crystal  symmetry  theory  wavelength (dip in reflectance) [nm]  reflectance (dip in reflectance) [%]
Sr4AuIn3  P4/mmm  r²SCAN  500  50